First-principles data

BCl adsorbed on Ni(111)
functional: rev-vdW-DF2
minimum bond length from adsorbed-species boron to surface nickel: 1.97 Å
d_B–Cl of the adsorbed species: 1.73 Å